Simulation summary

GeO$_{4}$Zr (Cmmm, No. 65)
functional: GGA-PBE
heat of formation: -2.4 eV/atom

Al$_{2}$InN$_{4}$Sc (P1, No. 1), ordered, space group P1, 67% unlike pairs
functional: GGA-PBEsol
remark: doubtful: it includes the strain energy of another functional's geometry
heat of formation: -1.1 eV/atom

CNTa$_{2}$W$_{2}$ (P2/m, No. 10)
functional: MACE-MPA-0 (machine-learned potential)
heat of formation: -0.4 eV/atom

LiZn (Pm-3m)
functional: PET-OMat-S (machine-learned potential)
heat of formation: -0.2 eV/atom